compound	symmetry	case	theory	remark	result
SmNiBC	P4/nmm, No. 129	(001) face, spin-restricted	DFT (r2SCAN)	-	surface formation energy 1.36 J/m2
Mg3ZnO4	Pm-3m	temperature: 300	Boltzmann equation in r2SCAN	-	isotropic average of the lattice thermal conductivity at room temperature at the r2SCAN level 23.0 W m⁻¹ K⁻¹; lowest directional κL at room temperature (r2SCAN, phonon BTE) 23.03 W m⁻¹ K⁻¹; highest-to-lowest directional ratio of lattice thermal conductivity κl at room temperature obtained by solving the BTE with r2SCAN force constants 1.00; mean ratio of phonon line width to phonon frequency at room temperature (DFT-BTE, r2SCAN) 1.52 %; coherence fraction κC/(κP + κC) at room temperature from r2SCAN BTE calculations 2.72 %
Zn2Si2SbAs3	C2	-	DFT (r2SCAN)	-	bulk modulus B 71 GPa
Cs2RbBiTe3	P2_13, No. 198	-	r2SCAN+rVV10	-	theoretical density 4.75 g/cm^3; signed distance to the hull of all other phases (positive above) 19 meV atom⁻¹; cohesive energy Ec 2.73 eV atom⁻¹
ZrCoBi	F-43m	-	AMSET without the carriers' screening of phonons (r2SCAN's bands fitted to HSE06's, with spin-orbit coupling)	-	Fröhlich scattering fraction for holes in the impurity-free crystal at 900 K 90 %; AMSET peak σS² along the most favorable axis divided by σS² along the least favorable axis at equal p-type doping and 900 K 1.0; p-type PF_max (AMSET, best axis, 900 K) 58.4 μW/(cm K²); p-type conductivity at p = 10¹⁹ cm⁻³ and 900 K (AMSET) 25 S/cm; AMSET carrier mobility at a p-type doping level of 10¹⁹ cm⁻³ and T = 900 K 15 cm²/(V s)
Li13I17	C2, No. 5	-	hybrid DFT (HSE06)	-	calculated energy gap 2.24 eV
Cd2Sn2SbP3	C2, No. 5	(31-1) face	r2SCAN+rVV10	may be polar	surface formation energy 0.74 J/m2
Cd4ZnO5	R3m	-	hybrid DFT (HSE06)	-	E_form -1.07 eV atom⁻¹
Na3Mg6Al(PO4)6	R-3c, No. 167	-	hybrid DFT (HSE06)	-	calculated energy gap 6.93 eV
KNiO2	C2/m	temperature: 300	Boltzmann equation in r2SCAN+U	without scattering by spins	orientation-averaged phonon thermal conductivity at room temperature from r²SCAN+U Boltzmann transport calculations 5.74 W m⁻¹ K⁻¹; lattice thermal conductivity along the least conductive direction at room temperature (r2SCAN+U) 1.59 W m⁻¹ K⁻¹; r2SCAN+U anisotropy ratio (max/min) of the lattice thermal conductivity at room temperature 7.8
Al3Sb4	R3m, No. 160	-	r2SCAN+rVV10	-	volume per atom 29.5 Å^3/atom
Ag3Ru4Te8Cl3	Pmn2_1, No. 31	-	DFT (r2SCAN)	-	volume per atom 22.5 Å^3/atom
WAs2Te2	R3m, No. 160	-	hybrid DFT (HSE06)	-	calculated energy gap 1.04 eV
L12 TaIr3	Pm-3m	-	DFT (r2SCAN)	-	E_form -0.75 eV atom⁻¹
CuPdSe2Cl	Pnma, No. 62	-	hybrid DFT (HSE06)	-	calculated smallest valence-to-conduction band separation at the same k-point 1.48 eV
Ag2ZnSiTe4	I-42m, No. 121	(103) face	DFT (r2SCAN)	-	surface formation energy 0.34 J/m2
KCu6Se2	P4/mmm, No. 123	-	DFT (r2SCAN)	-	shear modulus μ 24 GPa; Young's modulus of elasticity 62 GPa
BaHfS3	R-3	(01-12) surface	DFT (r2SCAN)	-	E_vac − E_VBM 5.49 eV
PtS2	R-3m, No. 166	-	Meep, on r2SCAN+D4 with the gap of HSE06	-	248 nm extinction ratio as a wire-grid polarizer 26.9 dB; wire-grid transmission for the passed polarisation at 248 nm 45 %
CdIn2Sn	P4/mmm, No. 123	-	r2SCAN+rVV10	-	theoretical density 7.63 g/cm^3; signed distance to the hull of all other phases (positive above) 70 meV atom⁻¹; cohesive energy Ec 2.45 eV atom⁻¹; density of states at the Fermi level 0.42 per eV per atom
CaAs2O6	P-31m	temperature: 300	DFT (r2SCAN)	-	lattice contribution to the thermal conductivity at room temperature, maximized over direction (Boltzmann equation, r2SCAN functional) 21.83 W m⁻¹ K⁻¹; Tr(κL)/3 of the isotopically pure material at room temperature (BTE, r2SCAN functional) 17.30 W m⁻¹ K⁻¹; Γ_4ph/Γ_total of heat-carrying phonons at room temperature (r2SCAN, BTE) 3.1 %; phonon mean-free-path at a normalised accumulated thermal conductivity of 0.5 at room temperature (Peierls–Boltzmann equation, r²SCAN) 35.4 nm; lattice thermal conductivity along the a axis at room temperature from the Boltzmann transport equation with r2SCAN 21.83 W m⁻¹ K⁻¹; r2SCAN lattice thermal conductivity κL in the b direction at room temperature from the phonon Boltzmann equation 21.83 W m⁻¹ K⁻¹
AlSi3O2N4H	Amm2	-	DFT (r2SCAN)	-	theoretical density 3.05 g/cm^3; signed distance to the hull of all other phases (positive above) 125 meV atom⁻¹
Ta3S2	Aem2	-	DFT (r2SCAN)	-	net magnetization 0.00 μB per atom
SrAlNbO5	C2/c, No. 15	-	DFT (r2SCAN)	-	volume per atom 13.3 Å^3/atom
WONI	Pnma, No. 62	-	r2SCAN+rVV10	-	E_form -0.92 eV atom⁻¹
Bi12WMo3Te2O36	P1	-	r2SCAN, of the electrons alone, at long wavelengths	-	refractive index 2.444; linear birefringence 0.058
AgCuCdSiSe4	I-4, No. 82	-	hybrid DFT (HSE06)	-	calculated energy gap 1.41 eV
Al2PSe	P-3m1	-	hybrid DFT (HSE06)	-	calculated smallest valence-to-conduction band separation at the same k-point 2.20 eV
Na4Eu(CN2)3	Im-3m, No. 229	(310) face	DFT (r2SCAN)	may be polar	surface formation energy 0.65 J/m2
Ti2SnO6	P-31m	-	DFT (r2SCAN)	-	theoretical density 5.33 g/cm^3; signed distance to the hull of all other phases (positive above) 45 meV atom⁻¹; cohesive energy Ec 6.09 eV atom⁻¹
Sc3SiSe2	Immm, No. 71	spin-orbit: if heavy	phonons alone in r2SCAN, at 300 K	-	ρph(300 K) from r2SCAN with any SOC correction 19.16 μΩ cm; electron MFP at room temperature (r²SCAN, incl. SOC correction if any) 10.5 nm
Ni2Ir2Pt	I4/mmm, No. 139	-	DFT (r2SCAN)	-	shear modulus μ 134 GPa; Young's modulus of elasticity 345 GPa